Simulation summary

Task: estimate the LAK with a full core hole on r2SCAN geometries result for an O atom (neighbours Ga at 1.85 Å (which has 4 O), Zn at 1.87 Å (3 O), Zn at 1.97 Å (4 O)) in a-InGaZnO4 at a low density of 5.53 g/cm³ (quenched structure 3, no defects, broadening of 1 eV, energy axis shifted so the ZnO peak matches experiment) (remark: such values missed their lab check; a learned potential made the glass).
Answer: onset of the O K-edge absorption (where the cross-section reaches 0.25 Mb) 532.02 eV, centroid of the O K-edge absorption (over 528 to 548 eV) 538.57 eV, peak energy of the O K-edge absorption (1st of 3 peaks) 534.2 eV, peak energy of the O K-edge absorption (2nd of 3 peaks) 538.1 eV and peak energy of the O K-edge absorption (3rd of 3 peaks) 543.0 eV